DFT results

1. Al3Ir2NiHf2Sc (No. 38), (010)-oriented surface, top layer a half-occupied layer of Al, then Ir: DFT-r2SCAN WF 4.34 eV
2. MgCa14Ba (No. 38), (100)-oriented surface, top layer 4 Ca, then Ca: DFT-r2SCAN WF 3.03 eV
3. Al13Fe3 (No. 161), (11-20)-oriented surface, top layer 4 Al, then 2 Al: DFT-r2SCAN WF 4.46 eV
4. BiInS2 (R-3m), (0001) surface, ending in S over In: r²SCAN+rVV10 WF 7.09 eV
5. C14 Co2Ta (No. 194), (10-11)-oriented surface, top layer a half-occupied layer of Co, then 2 Co: DFT-r2SCAN WF 4.24 eV
6. TiIrP (Pnma), (100) surface, ending in Ti over Ir: DFT-r2SCAN WF 3.30 eV
7. Co3Fe (No. 225), (110)-oriented surface, top layer Co3Fe, then Co3Fe: DFT-r2SCAN WF 4.84 eV
8. CoNiBi2O6 (No. 14), (001)-oriented surface, top layer Bi2O2, then 2 O: DFT-r2SCAN WF 4.20 eV
9. AgHf (No. 129), (001)-oriented surface, top layer Ag, then Hf: DFT-r2SCAN WF 4.16 eV
10. Zr6O11 (No. 25), (100)-oriented surface, top layer Zr3O5, then Zr3O6: DFT-r2SCAN WF 2.73 eV
11. AlNiHf (No. 189), (11-21)-oriented surface, top layer NiAl, then Hf: DFT-r2SCAN WF 4.49 eV
12. BaV6O11 (P63/mmc), (10-10) surface, ending in 2 O (out of BaVO4) over 4 V, BaVO4 and O: DFT-r2SCAN WF 4.11 eV
13. MgY2Ge2 (No. 127), (100)-oriented surface, top layer Mg, then Ge: DFT-r2SCAN WF 3.88 eV
14. Al2Ta3C (No. 213), (111)-oriented surface, top layer Ta (out of Ta3C), then Al: DFT-r2SCAN WF 4.13 eV
15. LaCuIn (P-62m), (0001) surface, ending in La3Cu over Cu2In3: DFT-r2SCAN WF 2.75 eV
16. Al4Mo2Yb (No. 139), (101)-oriented surface, top layer 2 Al, then Mo: DFT-r2SCAN WF 4.63 eV